DFT results

Crystal & Case & Functional & Remark & Excess energy over the bulk monoclinic (P21/c) polymorph and free H$_{2}$O molecules at 0 K [meV per cation] & Energy of the parent bulk crystal relative to the bulk monoclinic (P21/c) phase [meV per cation] \\
\hline
free-standing ZrO$_{2}$ slab (parent phase: tetragonal P42/nmc, orientation: (100), cation layers: 8) & indexed with a = 3.6 Å, b = 3.6 Å, c = 5.2 Å, coverage of 5 H$_{2}$O per 37 Å² on each surface & r²SCAN on r²SCAN+rVV10 geometries & not checked against measurements & -138.1 & 79.8 \\